Crystal, Symmetry, Case, Method, Result
Mo-Ru-Cu compound MoRuCu, "I4mm, tetragonal", fixed TaRuCu cell, r²SCAN, "average DOS within approximately ±0.2 eV of the Fermi level 1.156 states/eV per atom; average Fermi velocity 2.159 10⁵ m/s; directionally averaged bare plasma frequency 3.646 eV; bare in-plane plasma frequency ωp,ab 3.764 eV; intraband plasma frequency ωp (E ∥ c) 3.400 eV; ⟨ρλ⟩ (orientational average) 10.57 10⁻¹⁶ Ω m²"
IrPdZnGa, F-43m, -, HSE06, average DOS within approximately ±0.2 eV of the Fermi level 0.309 states/eV per atom; average Fermi velocity 7.317 10⁵ m/s